First-principles data

RuSrO3 (No. 63); GGA-PBEsol; longest distance from O to its first shell of neighbours: 2.031 Å
FeMgO2 (No. 47), (001) in-plane biaxial strain of +0.5%; GGA-PBE; longest distance from O to its first shell of neighbours: 2.156 Å; strain normal to the (001) plane: -0.433 %
Ag3Cu5O4 (Cm), -0.8% uniaxial strain along [001]; GGA-PBEsol; longest distance from O to its first shell of neighbours: 1.839 Å; mean transverse strain: 0.416 %
CaZn3O4 (Amm2), +2% biaxial strain in the (010) plane; r²SCAN; longest distance from O to its first shell of neighbours: 2.277 Å; strain normal to the (010) plane: -2.219 %